Simulation summary

At the r²SCAN+rVV10 level, hexagonal ordered W0.75Mo0.25Se2 (space group P-6m2) (600 K) shows a third-order anharmonic force in classically sampled thermal configurations as a percent of the harmonic force of 17, a percent of heat-carrying phonon scattering due to four-phonon processes of 4 and an off-diagonal contribution to lattice thermal conductivity in percent of 0.00.
According to r²SCAN+U, orthorhombic calcium molybdenum oxide (Ca2MoO4) (space group Pbca) (300 K) has a third-order anharmonic force in classically sampled thermal configurations as a percent of the harmonic force of 16, a percent of heat-carrying phonon scattering due to four-phonon processes of 5 and an off-diagonal contribution to lattice thermal conductivity in percent of 11.
At the r2SCAN level, orthorhombic barium gallium tantalum oxide (Ba4GaTaO8) (space group Cmmm) (600 K) shows a third-order anharmonic force in classically sampled thermal configurations as a percent of the harmonic force of 23, a percent of heat-carrying phonon scattering due to four-phonon processes of 14 and an off-diagonal contribution to lattice thermal conductivity in percent of 22.
At the r2SCAN level, perovskite NdRhO3 (space group Pnma) (600 K) shows a third-order anharmonic force in classically sampled thermal configurations as a percent of the harmonic force of 23, a percent of heat-carrying phonon scattering due to four-phonon processes of 14 and an off-diagonal contribution to lattice thermal conductivity in percent of 13.
According to r²SCAN+U, tetragonal rubidium potassium nickel fluoride (Rb2KNi2F7) (space group I4/mmm) (300 K) has a third-order anharmonic force in classically sampled thermal configurations as a percent of the harmonic force of 24, a percent of heat-carrying phonon scattering due to four-phonon processes of 10 and an off-diagonal contribution to lattice thermal conductivity in percent of 12.
According to r2SCAN, danburite (CaSi2B2O8) (600 K) has a third-order anharmonic force in classically sampled thermal configurations as a percent of the harmonic force of 17, a percent of heat-carrying phonon scattering due to four-phonon processes of 12 and an off-diagonal contribution to lattice thermal conductivity in percent of 27.
At the r2SCAN level, orthorhombic magnesium phosphide (MgP2) (space group Cmce) (300 K) shows a third-order anharmonic force in classically sampled thermal configurations as a percent of the harmonic force of 18, a percent of heat-carrying phonon scattering due to four-phonon processes of 9 and an off-diagonal contribution to lattice thermal conductivity in percent of 11.
At the r²SCAN+U level, trigonal strontium manganese titanium oxide (Sr3Mn2TiO9) (space group P-3m1) (300 K) shows a third-order anharmonic force in classically sampled thermal configurations as a percent of the harmonic force of 14, a percent of heat-carrying phonon scattering due to four-phonon processes of 11 and an off-diagonal contribution to lattice thermal conductivity in percent of 12.